DFT results

Task: estimate the r²SCAN result for Pt3ZnPbSb (space group Amm2).
Answer: mean Pb–neighbor distance (6 nearest neighbors) 2.800 Å

Q: What does r²SCAN give for SnPbSeTe (space group C2)?
A: The mean Pb–neighbor distance (6 nearest neighbors) is 3.193 Å and the mean Sn–neighbor distance (6 nearest neighbors) is 3.168 Å.

Task: estimate the r²SCAN result for Sn₅PbO₈ (space group P2/m).
Answer: mean Pb–neighbor distance (6 nearest neighbors) 2.201 Å and mean Sn–neighbor distance (6 nearest neighbors) 2.525 Å

Q: What does HSE06 give for MgSn₃PbSe₅ (space group Cm)?
A: The mean Pb–neighbor distance (6 nearest neighbors) is 3.068 Å and the mean Sn–neighbor distance (6 nearest neighbors) is 3.024 Å.

Q: What does r²SCAN give for Pb3GeO8 (space group P2)?
A: The mean Pb–neighbor distance (6 nearest neighbors) is 2.181 Å and the mean Ge–neighbor distance (6 nearest neighbors) is 1.931 Å.

Q: What does r²SCAN give for Pb₃Cd₂S₅ (space group C2/m)?
A: The mean Pb–neighbor distance (6 nearest neighbors) is 2.951 Å.

Q: What does r²SCAN give for Mg₂PbGe₃Sn₂Se₈ (space group C2/m)?
A: The mean Pb–neighbor distance (6 nearest neighbors) is 2.995 Å and the mean Ge–neighbor distance (6 nearest neighbors) is 2.857 Å.

Q: What does HSE06 give for Pb₂Zr₃O₈ (space group C2/m)?
A: The mean Pb–neighbor distance (6 nearest neighbors) is 2.743 Å.

Q: What does r²SCAN give for RuBiPb (space group Fdd2)?
A: The mean Pb–neighbor distance (6 nearest neighbors) is 3.037 Å.

Task: estimate the r²SCAN result for Cd5Pb3Sn2Se4Te6 (space group C2).
Answer: mean Pb–neighbor distance (6 nearest neighbors) 3.166 Å and mean Cd–neighbor distance (6 nearest neighbors) 3.049 Å

Task: estimate the r²SCAN result for VFe₂Sn₂Pb (space group Cmmm).
Answer: mean Pb–neighbor distance (6 nearest neighbors) 2.760 Å